- Ru(CO)4 adsorbed on Ru/Si-terminated CsCl-type RuSi(110) precovered with 4.1 CO per nm², 0.97 nm² cell: rev-vdW-DF2 (remark: it may split as it lands) shortest bond from adsorbate Ru to surface Si 2.46 Å, shortest bond from adsorbate Ru to surface Ru 2.89 Å, shortest bond from adsorbate C to surface Ru 2.09 Å, longest Ru-C bond length within the adsorbate 2.14 Å, longest C-O bond length within the adsorbate 1.17 Å